At the DFT-PBEsol level, a Pd atom occupying a Ni lattice site in NiMg3O4 (space group Pm-3m, no. 221) (1/8 substitution) shows a total spin magnetic moment of the cell of 0.000 μ_B and a maximum spin magnetic moment on a single atom of 1.281 μ_B. According to DFT-r2SCAN, Cu3Ni3Co (space group Imm2, no. 44) has a net magnetic moment μ of 0.5 μB per atom. According to DFT-PBEsol, a (110)-cut slab of Pd2ScY (approx. thickness 7 Å, Pt instead of the outermost Pd) has a workfunction of 3.5 eV. According to DFT-r2SCAN, the (001) surface of ScIrO4 (space group P21/c) (7.0 Å film) has a specific surface energy of 1.4 J m-2. According to PET-OMat-S (machine-learned potential), a neutral As vacancy in BaPd2PAs (space group I4/mmm) (30-atom cell, from the pure elements) has a defect formation enthalpy ΔHf of 1.8 eV. At the DFT-PBEsol level, a Lu atom occupying a Ba lattice site in scheelite-type WBaO4 (space group I4_1/a, no. 88) (1/4 substitution) shows a lattice parameter a of 5.463 Å, a lattice parameter c of 11.89 Å, a ⟨dNN⟩ (dopant site, 8-fold coordination) of 2.392 Å and a relative change in volume per atom of -10.02 %. According to DFT-PBEsol, AuScBa (space group P4/nmm, no. 129) has a lowest zone-centre optic mode frequency (negative when imaginary) of 44.60 1/cm. According to DFT-r2SCAN, Al3Ga2Zn2 (space group C2/m, no. 12) has a density of states within about 0.2 eV of the Fermi energy of 0.351 states/eV per atom. According to r2SCAN+SOC, TiSe (space group P-6m2, no. 187) has a density of states within about 0.2 eV of the Fermi energy of 0.194 states/eV per atom and an average Fermi velocity of 2.316 10⁵ m/s. At the DFT-PBEsol level, Ni5Fe (space group Amm2, no. 38) shows a density of states within about 0.4 eV of the Fermi energy of 1.162 states/eV per atom, a spin polarization around the Fermi energy of -58.79 % and a maximum spin magnetic moment on a single atom of 2.662 μ_B. According to DFT-HSE06, the (110) surface of CaY3Bi4 (space group P2/c) (11.2 Å film) has a workfunction of 4.5 eV. According to DFT-r2SCAN, NiLaGe3 (space group I4mm, no. 107) has a lattice parameter a of 4.406 Å, a lattice parameter c of 9.678 Å, a theoretical density of 7.343 g cm⁻³, a mean nearest-neighbour (NN) spacing of 2.540 Å and a smallest interatomic separation of 2.352 Å. At the DFT-r2SCAN level, a neutral vacancy on the Bi sublattice in cubic BiK3 (space group Fm-3m, no. 225) (32 atoms/cell) shows a total spin magnetic moment of the cell of 1 μ_B and a maximum spin magnetic moment on a single atom of 0.031 μ_B. At the PET-OMat-S (machine-learned potential) level, L10 NiPt (space group P4/mmm) shows an atomic volume of 13 Å^3/atom. According to AM05, Ta2Si (space group I4/mcm) has a density of states within about 0.4 eV of the Fermi energy of 0.591 states/eV per atom. According to DFT-r2SCAN, neutral O in an interstitial position in Zr4N3 (space group I4/mmm, no. 139) (35-atom supercell, N-rich conditions) has a defect formation enthalpy ΔHf of -5.3 eV. According to optB86b-vdW, the (11-20) face of NiAs-type BaO (film thickness 15.0 Å) has an electron affinity of 1.6 eV. As measured, BaO (Fm-3m) has an electron affinity of 1 eV (single crystal, approximate value, optical). At the r2SCAN+SOC level, Mo3V2Nb4 (space group P-3m1, no. 164) shows a density of states within about 0.2 eV of the Fermi energy of 1.031 states/eV per atom. At the optB86b-vdW level, NiPdMg2 (space group P4/mmm, no. 123) shows a density of states within about 0.4 eV of the Fermi energy of 0.382 states/eV per atom. According to mBEEF, the (11-20) face of Ga2CuAuO4 (space group P-6m2, no. 187) (film thickness 7.5 Å) has a VBM depth below vacuum of 4.7 eV. According to DFT-HSE06, Li substituting for Si in ZrNi2Si2 (space group I4/mmm) (1 in 10) has a density of states within about 0.4 eV of the Fermi energy of 0.436 states/eV per atom. According to DFT (LDA), Rb3KCl8F4 (space group I4/mmm, no. 139) (remark: doubtful) has a direction-averaged hole mass mh (harmonic mean) of 2.516 m₀. According to DFT-PBEsol, a neutral Sn-on-Se antisite (site 4 of 6) in a sheet of TiSnSSe3 (36-atom cell) has a density of states within about 0.4 eV of the Fermi energy of 0.331 states/eV per atom. According to r2SCAN+D4, a neutral F vacancy (2-fold site) in CsRbTeF6 (space group P3) (27-atom cell) has a total spin magnetic moment of the cell of 1 μ_B and a maximum spin magnetic moment on a single atom of 0.233 μ_B. At the DFT-PBEsol level, a Pb atom occupying an Al lattice site in Al2CuIr (space group Fm-3m, no. 225) (1/16 substitution) (remark: doubtful) shows an energy of substitution of 3.2 eV. At the DFT-PBEsol level, a Lu atom occupying a Ba lattice site in RuLaBa2O6 (space group P-1, no. 2) (dopant: Lu, 25%) (remark: not the ground state) shows a lattice parameter a of 5.886 Å, a b-axis length of 5.884 Å, a lattice parameter c of 5.885 Å, a ⟨dNN⟩ (dopant site, 12-fold coordination) of 2.849 Å and a relative change in volume per atom of -3.609 %. According to r2SCAN+SOC, the (11-20) face of AgAuMgSr (space group R3m, no. 160) (film thickness 7.0 Å) (remark: doubtful) has a density of states within about 0.2 eV of the Fermi energy of 0.436 states/eV per atom. At the DFT-HSE06 level, a (100)-cut slab of Sc5SbSe5 (roughly 12 angstroms thick, using the ordered phase's crystallographic axes, outermost scandium atoms replaced by aluminum) (remark: doubtful: this k-mesh is coarse for a metal) shows a workfunction of 5.5 eV. At the DFT-HSE06 level, a neutral Cu vacancy in Y2Rh3Cu (space group R-3m) (24-atom cell, from the pure elements) (remark: doubtful: it includes the strain energy of another functional's geometry) shows a defect formation enthalpy ΔHf of 1.9 eV. At the DFT-HSE06 level, Ga2Zr2Ti (space group P4/mbm, no. 127) shows an E_f of -0.6 eV/atom. According to DFT-PBEsol, TaTlF6 (space group R-3m, no. 166) has a lowest zone-centre optic mode frequency (negative when imaginary) of -29.23 1/cm, an orientationally averaged electronic relative permittivity εr,∞ of 2.540, a mean long-wavelength refractive index of 1.594 and an optical birefringence (extraordinary minus ordinary) of 0.030. According to MS-B86bl, the (010) surface of TaNb2Mo3 (space group Amm2) (6.4 Å film) has a workfunction of 3.6 eV.